Simulation summary

With DFT (PBEsol), we obtain for intergranular diffusion of P along the Σ9 (221)[1-10] symmetric tilt boundary in fcc Ir (remark: the same calculation in r2SCAN missed its lab check) an E_seg relative to the most stable bulk Ir site (negative = bound) of -2.01 eV.